r²SCAN gives CsAu(NH$_{3}$) (C2/c, No. 15) a number of 5p electrons per cesium atom in filled states of 6.0, a barycentre of the filled part of the Cs 5p band referenced to the valence band edge E$_{v}$ of -9.38 eV, a number of 5d electrons per gold atom in filled states of 9.9, a barycentre of the filled part of the Au 5d band referenced to the valence band edge E$_{v}$ of -2.95 eV, a number of 2p electrons per nitrogen atom in filled states of 4.4 and a barycentre of the filled part of the N 2p band referenced to the valence band edge E$_{v}$ of -6.94 eV.
r²SCAN+U predicts that BiCoSeO$_{6}$ (P$\bar{3}$1c, No. 163) has an average volume per atom of 12 Å^3/atom.
r²SCAN predicts that Zr$_{2}$VMn$_{3}$ (P6$_{3}$/mmc, No. 194) has a resistivity–mean free path product along the worst axis of 23.3 ×10⁻¹⁶ Ω m² and a transport spin polarization of 73 %.
HSE predicts that C7H6AgNO2 (Pna21) has a calculated VBM–CBM gap of 3.7 eV.